{"formula": "orthorhombic Cu2AlGaO4", "sg": "Imm2", "case": "-0.5% biaxial strain in the (001) plane", "xc": "DFT-r2SCAN", "strain energy [meV atom⁻¹]": 0.910, "average of the two in-plane principal stresses (tension taken as positive) [GPa]": -2.355}
{"formula": "HfPtS4", "sg": "P2/m", "xc": "rev-vdW-DF2", "lowest optical phonon frequency at Γ (imaginary shown as negative) [cm-1]": -76.25}
{"formula": "trigonal HfCrCN", "sg": "P3m1", "xc": "PET-OMat-S (machine-learned potential)", "ΔEf [eV atom⁻¹]": -0.51}
{"formula": "rhombohedral ordered CoSi0.25Ge0.75", "sg": "R3", "case": "+3% biaxial strain in the (0001) plane", "xc": "DFT-PBEsol", "atomic volume [Å^3/atom]": 12.1}
{"formula": "cubic Pt", "sg": "Fm-3m", "xc": "DFT-r2SCAN", "bulk modulus [GPa]": 274, "measured": "bulk modulus 282.7 GPa (fcc, 300 K)"}
{"formula": "monoclinic Cs2AlGaS4", "sg": "C2", "case": "+1.2% biaxial strain in the (001) plane", "xc": "DFT-r2SCAN", "strain energy [meV atom⁻¹]": 0.612, "average of the two in-plane principal stresses (tension taken as positive) [GPa]": 0.335}
{"formula": "cubic TiGe", "sg": "F-43m", "xc": "DFT-PBE", "remark": "without LO-TO splitting", "highest-frequency Γ mode without LO–TO splitting [cm-1]": 241}
{"formula": "trigonal Ta2NbCrN4", "sg": "P3m1", "xc": "DFT-PBE", "lattice parameter along the a axis [angstrom]": 3.151, "unit cell dimension c [angstrom]": 11.60, "volumetric mass density [g cm⁻³]": 9.374, "average nearest-neighbour interatomic distance [angstrom]": 1.954, "minimum first-shell distance around Cr [angstrom]": 1.871, "longest Cr–X distance (X = first-shell neighbor) [angstrom]": 1.941}